trigonal ordered Al0.5In0.5Te0.25Se0.375S0.375 [P3m1]; PBE+D3(BJ)+SOC; alloy formation enthalpy from the P3m1 parent compounds In8Te2Se3S3 and Al8Te2Se3S3: 21.80 meV per atom